First-principles data

* Nb₅Si₃/Si(001) stack: r2SCAN interface energy 1.57 J m-2
* NaF(100) on top of Zr₃N₄(100): r2SCAN+rVV10 work per unit area to separate the interface into two free surfaces 0.979 J m-2, minimum interfacial distance 2.15 Å, interface dipole (ID) -1.81 eV